{"compound": "AuThNTe", "space_group": "P4/nmm", "method": "HSE06", "calculated minimum direct energy gap [eV]": 1.32}
{"compound": "BeCd3", "space_group": "P63/mmc", "method": "r2SCAN", "theoretical density [g cm⁻³]": 7.62, "cohesive energy (E_coh) [eV atom⁻¹]": 1.44, "DOS at EF [per eV per atom]": 0.215}